## ordered MoS0.5SeTe0.5 [R3m], -1.2% biaxial strain in the (0001) plane
MACE-MPA-0+D3(BJ) (machine-learned potential) results
energy relative to the unstrained cell: 3.426 meV/atom
mean in-plane stress, positive in tension: -2.311 GPa